{"compound": "bare W(110) slab", "system": "reaction HfCp(NMe2)3 → Hf(C5H5)(NMe2)2* + NMe2* (HfCp(NMe2)3 = (cyclopentadienyl)tris(dimethylamido)hafnium) at a full inhibitor layer of octylphosphonic acid (bound by OctPO3H2 → PC8H18O3* + ½ H2; 5.4 per nm²), 1.48 nm² cell, gas at 10 Pa", "method": "transition-state theory on optB88-vdW//r2SCAN+rVV10", "remark": "not checked against measurements; a structure isn't fully relaxed; a surface atom is drawn up, over an unknown barrier; from a constrained structure, not a true saddle; its electronic state is in doubt; the final products' energy is unknown; with estimated vibrations", "log10(net TOF / s⁻¹) at 150 °C, without competing reactions": -161.4, "log10(net TOF / s⁻¹) at 250 °C, without competing reactions": -131.9, "log10(net TOF / s⁻¹) at 350 °C, without competing reactions": -111.9}
{"compound": "hydroxylated m-ZrO2(-111) with 4.5 bridging OH/nm²", "system": "reaction O-H* + MoOF4 → O-MoF4(OH)*, 1.33 nm² cell, gas at 10 Pa", "method": "transition-state theory on HSE06-D3(BJ)//r2SCAN+rVV10", "remark": "r2SCAN+rVV10 missed its lab check on sticking probabilities; includes a rearrangement of the surface; other bonds change too; the product can fall back, so it assumes a further step that takes 1 s; with estimated vibrations", "log10(net TOF / s⁻¹) at 150 °C, without competing reactions": -6.7, "log10(net TOF / s⁻¹) at 250 °C, without competing reactions": -4.2, "log10(net TOF / s⁻¹) at 350 °C, without competing reactions": -3.6, "log10(net TOF / s⁻¹) at 450 °C, without competing reactions": -3.1}
{"compound": "amorphous SiO2 with 4.1 OH per nm²", "system": "reaction O-H* + HfCp2Me2 → O-Hf(C5H5)2Me* + CH4 (HfCp2Me2 = bis(cyclopentadienyl)dimethylhafnium) at a full inhibitor layer of acetic acid (bound by AcOH + OH* → C2H3O2* + H2O; 3.4 per nm²), less one molecule per cell,, 1.45 nm² cell, gas at 10 Pa", "method": "transition-state theory on rev-vdW-DF2//r2SCAN+rVV10", "remark": "not checked against measurements; one patch of a glass that a learned potential made; the slab has a lower form; with estimated vibrations", "log10(net TOF / s⁻¹) at 150 °C, without competing reactions": -1.7, "log10(net TOF / s⁻¹) at 250 °C, without competing reactions": -1.7, "log10(net TOF / s⁻¹) at 350 °C, without competing reactions": -1.7}
{"compound": "bare Ru(0001) slab", "system": "reaction HfCp(NMe2)3 → Hf(C5H5)(NMe2)2* + NMe2* (HfCp(NMe2)3 = (cyclopentadienyl)tris(dimethylamido)hafnium) at a full inhibitor layer of trimethoxy(propyl)silane (bound by Si(nPr)(OMe)3 → SiC6H15O3* + ½ H2; 1.9 per nm²), 1.57 nm² cell, gas at 10 Pa", "method": "transition-state theory on r2SCAN+rVV10", "remark": "not checked against measurements; a product has no bond to the surface, and might desorb; the inhibitors move aside, over an unknown barrier; the product can fall back, so it assumes a further step that takes 1 s; with estimated vibrations", "log10(net TOF / s⁻¹) at 150 °C, without competing reactions": -33.8, "log10(net TOF / s⁻¹) at 250 °C, without competing reactions": -31.3, "log10(net TOF / s⁻¹) at 350 °C, without competing reactions": -29.5}
{"compound": "amorphous Al2O3 with 7.2 OH per nm²", "system": "reaction C3H9Si* + H2 → C3H10Si + H* at a full inhibitor layer of chlorotrimethylsilane (bound by SiMe3Cl + H* → SiC3H9* + HCl; 2.7 per nm²), 1.11 nm² cell, gas at 10 Pa", "method": "transition-state theory on r2SCAN+rVV10", "remark": "this method missed its lab check on layers' densities and losses; one patch of a glass that a learned potential made; the slab has a lower form; with estimated vibrations", "log10(net TOF / s⁻¹) at 150 °C, without competing reactions": -25.4, "log10(net TOF / s⁻¹) at 250 °C, without competing reactions": -20.1, "log10(net TOF / s⁻¹) at 350 °C, without competing reactions": -16.5, "log10(net TOF / s⁻¹) at 450 °C, without competing reactions": -13.9}
{"compound": "bare Cu(111)", "system": "reaction Hf(NMe2)4 → C8H23HfN4* + H* (by C-H scission; Hf(NMe2)4 = tetrakis(dimethylamido)hafnium) at a full inhibitor layer of HCOOH (bound by HCOOH → CHO2* + ½ H2; 6.7 per nm²), 1.48 nm² cell, gas at 10 Pa", "method": "transition-state theory on optB88-vdW//r2SCAN+rVV10", "remark": "not checked against measurements; an unconfirmed saddle; assumes that the H is carried off; the inhibitors move aside, over an unknown barrier; with estimated vibrations", "log10(net TOF / s⁻¹) at 150 °C, without competing reactions": 0.8, "log10(net TOF / s⁻¹) at 250 °C, without competing reactions": -0.4, "log10(net TOF / s⁻¹) at 350 °C, without competing reactions": -1.2}
{"compound": "TiN (100), bare", "system": "reaction [C4H9O3P]H* + Ru(EtCp)2 → [C4H9O3P]Ru(EtCp)* + EtCpH (Ru(EtCp)2 = bis(ethylcyclopentadienyl)ruthenium) at a full inhibitor layer of butylphosphonic acid (bound by BuPO3H2 → PC4H10O3* + ½ H2; 5.6 per nm²), 1.78 nm² cell, gas at 10 Pa", "method": "transition-state theory on rev-vdW-DF2//r2SCAN+rVV10", "remark": "not checked against measurements; from a constrained structure, not a true saddle; its electronic state is in doubt; the final products' energy is unknown; with estimated vibrations", "log10(net TOF / s⁻¹) at 150 °C, without competing reactions": -108.0, "log10(net TOF / s⁻¹) at 250 °C, without competing reactions": -87.5, "log10(net TOF / s⁻¹) at 350 °C, without competing reactions": -73.6}
{"compound": "amorphous TiO2 with 4.1 OH per nm²", "system": "reaction C2H5O* + H2O → EtOH + OH* at a full inhibitor layer of ethanol (bound by EtOH + OH* → C2H5O* + H2O; 4.1 per nm²), 1.46 nm² cell, gas at 10 Pa", "method": "transition-state theory on optB88-vdW//r2SCAN+rVV10", "remark": "r2SCAN+rVV10 missed its lab check on layers' densities and losses; one patch of a glass that a learned potential made; the loss may only thin the layer", "log10(net TOF / s⁻¹) at 150 °C, without competing reactions": -0.3, "log10(net TOF / s⁻¹) at 250 °C, without competing reactions": 0.2, "log10(net TOF / s⁻¹) at 350 °C, without competing reactions": 0.3, "log10(net TOF / s⁻¹) at 450 °C, without competing reactions": 0.4}
{"compound": "amorphous Si3N4 with 4.3 NH2 and 4.3 NH per nm²", "system": "reaction Mo(PhEt)2 → Mo(PhEt)* + PhEt (Mo(PhEt)2 = bis(ethylbenzene)molybdenum), 1.16 nm² cell, gas at 10 Pa", "method": "transition-state theory on r2SCAN+rVV10", "remark": "this method missed its lab check on sticking probabilities; a lower path may exist; a structure isn't fully relaxed; an upper limit; crowded by its periodic images; from a constrained structure, not a true saddle; its edge-sharing tetrahedra may be unusually reactive; one patch of a glass that a learned potential made; the slab has a lower form; with estimated vibrations", "log10(net TOF / s⁻¹) at 150 °C, without competing reactions": -14.0, "log10(net TOF / s⁻¹) at 250 °C, without competing reactions": -11.9, "log10(net TOF / s⁻¹) at 350 °C, without competing reactions": -10.5, "log10(net TOF / s⁻¹) at 450 °C, without competing reactions": -9.4}
{"compound": "amorphous HfO2 surface with an OH density of 6.7 nm⁻²", "system": "reaction C6H11O* + H2O → C6H12O + OH* at a full inhibitor layer of 3-hexyne (bound by hexyne + H* → C6H11*; 2.5 per nm²), 1.19 nm² cell, gas at 10 Pa", "method": "transition-state theory on r2SCAN+rVV10", "remark": "this method missed its lab check on layers' densities and losses; one patch of a glass that a learned potential made", "log10(net TOF / s⁻¹) at 150 °C, without competing reactions": 0.7, "log10(net TOF / s⁻¹) at 250 °C, without competing reactions": 1.7, "log10(net TOF / s⁻¹) at 350 °C, without competing reactions": 1.9, "log10(net TOF / s⁻¹) at 450 °C, without competing reactions": 1.9}
{"compound": "bare Mo(110) slab", "system": "reaction Ru(tmm)(CO)3 → C7H5O3Ru* + H* (by C-H scission; Ru(tmm)(CO)3 = tricarbonyl(trimethylenemethane)ruthenium) at a full inhibitor layer of butylphosphonic acid (bound by BuPO3H2 → PC4H10O3* + ½ H2; 5.9 per nm²), 1.54 nm² cell, gas at 10 Pa", "method": "transition-state theory on rev-vdW-DF2//r2SCAN+rVV10", "remark": "not checked against measurements; from a constrained structure, not a true saddle; the final products' energy is unknown; with estimated vibrations", "log10(net TOF / s⁻¹) at 150 °C, without competing reactions": -120.7, "log10(net TOF / s⁻¹) at 250 °C, without competing reactions": -98.2, "log10(net TOF / s⁻¹) at 350 °C, without competing reactions": -82.9}
{"compound": "bare Pt(111) slab", "system": "reaction HfCpCl3 → HfCl3* + C5H5* (HfCpCl3 = trichloro(cyclopentadienyl)hafnium), 1.07 nm² cell, gas at 10 Pa", "method": "transition-state theory on rev-vdW-DF2//r2SCAN+rVV10", "remark": "this method missed its lab check on sticking probabilities; a lower path may exist; its electronic state is in doubt; the saddle covers only part of the step; with estimated vibrations", "log10(net TOF / s⁻¹) at 150 °C, without competing reactions": 4.1, "log10(net TOF / s⁻¹) at 250 °C, without competing reactions": 4.0, "log10(net TOF / s⁻¹) at 350 °C, without competing reactions": 3.7, "log10(net TOF / s⁻¹) at 450 °C, without competing reactions": 3.1}
{"compound": "amorphous InGaZnO4 surface with an OH density of 6.9 nm⁻²", "system": "reaction HfCl4 → HfCl3* + Cl* at a full inhibitor layer of butanethiol (bound by BuSH + OH* → C4H9S* + H2O; 5.2 per nm²), less one molecule per cell,, 1.16 nm² cell, gas at 10 Pa", "method": "transition-state theory on HSE06-D3(BJ)//r2SCAN+rVV10", "remark": "not checked against measurements; from a constrained structure, not a true saddle; one patch of a glass that a learned potential made; the slab has a lower form; the top may be a constrained point on the way into the layer; with estimated vibrations", "log10(net TOF / s⁻¹) at 150 °C, without competing reactions": 3.9, "log10(net TOF / s⁻¹) at 250 °C, without competing reactions": 3.2, "log10(net TOF / s⁻¹) at 350 °C, without competing reactions": 2.3}